Q: What does r2SCAN give for Ni₂Fe (Cmcm, #63)?
A: The mean Bader effective charge QB of Fe is 0.23 e and the mean Bader effective charge QB of Ni is -0.11 e.

Q: What does r2SCAN give for HfTiZn6 (P-6m2)?
A: The mean Bader effective charge QB of Hf is 1.36 e, the mean Bader effective charge QB of Ti is 1.27 e and the mean Bader effective charge QB of Zn is -0.44 e.